WC gives a (001) slab of B1 OZn (6.4 Å thick) an ionisation energy of 5.2 eV. When OZn (P63mc) is measured, the ionisation energy is 7.82 eV (photothreshold).

PBEsol predicts that B8Hf2NbTa (space group Pmmm) has a calculated energy gap of 0.0 eV.

PBE gives a (010) slab of β-SiZr (space group Cmcm) (14.9 Å thick) a surface energy of 2.0 J m⁻².

rev-vdW-DF2 gives 2H-WTe2 (space group P63/mmc) an electron band mass of 0.42 mₑ.

vdW-DF-C09 predicts that a (10-10) slab of HfN (space group P63/mmc) (5.4 Å thick) has an average DOS within approximately ±0.2 eV of the Fermi level of 0.294 states/eV per atom.

HSE06@PBE gives a (010) slab of S3SiZn (space group Cc) (22.2 Å thick) a conduction band minimum below the vacuum level of 3.9 eV.

PBEsol gives In substituting for Ga (site 2 of 2) in Ga3AlP4 (space group Pmm2) (1 in 12) a unit-cell parameter a of 3.870 Å, a unit-cell edge length b of 7.735 Å, a c of 5.474 Å, an average bond length at the dopant site (4 nearest neighbors) of 2.504 Å and a per-atom volume change ΔV/V_0 of 1.490 %.

r²SCAN predicts that the neutral B vacancy in AlB2-type B2Zr (24-atom simulation cell) has an average DOS within approximately ±0.4 eV of the Fermi level of 0.250 states/eV per atom.

r²SCAN predicts that a (001) slab of GeMgO3 (space group C2/m) (11.5 Å thick) has an ionisation energy of 6.6 eV.

PBE+D3(BJ) gives Nb substituting for Sn (next to 6 Se) in Sn2SSe3 (space group P3m1) (1 in 8) a unit-cell parameter a of 3.792 Å, a c of 11.73 Å, an average bond length at the dopant site (6 nearest neighbors) of 2.610 Å and a per-atom volume change ΔV/V_0 of -1.897 %.

revPBE+D3(BJ) predicts that In substituting for Zn (site 2 of 3) in MgZnO2 (space group Cm) (1 in 9) (remark: doubtful: it includes the strain energy of another functional's geometry) has a substitution energy E_sub of 1.1 eV.

PBE predicts that a (10-10) slab of 2H-CSi (film thickness: 8.0 Å, termination: H) has a slab thickness between the outermost non-H nuclei of 6.215 Å and a smallest separation between two non-hydrogen atoms of 1.884 Å.

LDA gives BaO3Ta (space group Pm-3m) an average DOS within approximately ±0.4 eV of the Fermi level of 0.218 states/eV per atom.

PBEsol gives a (100)-cut slab of HfSi (film thickness ~14 Å) an average DOS within approximately ±0.2 eV of the Fermi level of 0.504 states/eV per atom.

MACE-MPA-0 (machine-learned potential) predicts that CdSeSn3Te3 (space group Pmmm) has a V/N of 31 Å³/atom.

PBE predicts that ZnSnO3 (space group C2/m) has an incompressibility of 114 GPa.